DFT results

According to r2SCAN, the (3 0 1) facet of BiAsO4 (bismuth arsenate) (space group #141) has a γ_surf of 0.48 J/m2. At the r2SCAN level, Sc2V3O8 (1 0 1) (space group #12) shows a γ_surf of 1.33 J/m2. According to r2SCAN, full-Heusler Rh2MnGe (2 1 1) has a γ_surf of 1.77 J/m2. At the r2SCAN level, GaSiO3 (space group #88) (remark: without LO-TO splitting) shows a highest Γ-point phonon frequency of 1169 cm⁻¹. According to r²SCAN+rVV10, Ga2ZrCl6 (space group #14) has a formation energy from the elements of -1.57 eV/atom. According to r2SCAN, Ga in dilute solid solution in Ti2Ge3Si (space group #51) has a Ga solution enthalpy of -0.52 eV, an E_sol(Ga) at the solubility limit of -0.44 eV and a Ga solute misfit volume ΔV of 1.2 Å³. At the r2SCAN level, HoMn6Sn4Ge2 (space group #191) shows a cell volume per atom of 17.8 Å³/atom. At the r2SCAN level, FeSi-type osmium monosilicide (1 1 0) shows a work function Φ of 5.34 eV. At the r2SCAN level, a Ni interstitial in MnNi7 (space group #225) shows a volume occupied by a single inserted Ni atom of 20.2 Å³ and a change in total magnetization of the cell upon insertion of one Ni atom of 2.83 μ_B. At the a hydrogen-like model (on r²SCAN's band mass) level, an interstitial Na atom in wurtzite zinc oxide (space group #186) (remark: a hydrogen-like estimate) shows a donor transition level below the conduction band minimum of 0.03 eV and a deepest defect energy level (above the VBM or below the CBM, whichever is closer) of 0.03 eV. According to r2SCAN, Hf2NiAl3 (11-23) (space group #166) (NM calculation) has a γ_surf of 2.01 J/m2. At the r2SCAN level, Li5SbO5 (space group #15) shows a density of 3.43 g/cm3 and a cohesive energy (E_coh) of 4.21 eV/atom. At the a hydrogen-like model (on r²SCAN+rVV10's band mass) level, F replacing O in cadmium metagermanate ilmenite (remark: a hydrogen-like estimate) shows a min(ET − EV, EC − ET) for the deepest defect level in HSE06 of 0.02 eV and a HSE06 donor transition level of the dopant below the conduction-band minimum of 0.02 eV. According to PBEsol, an interstitial Li atom in HoY3Fe4Ge8O28 (space group #1) (remark: may include the filling of a band) has an E_bind (single Li interstitial) of 1.76 eV and an insertion voltage V_ins (one Li atom added) of 1.76 V. At the r2SCAN level, a neutral O monovacancy in Ba4Nb14O23 (space group #65) shows an E_f(VX) for the most electronegative element X of 6.07 eV and a net magnetic moment of the vacancy supercell relative to the pristine supercell of 0.95 μ_B. According to r2SCAN, ReNi2 (space group #71) has a mean formation energy of a set of vacancies of 1.94 eV.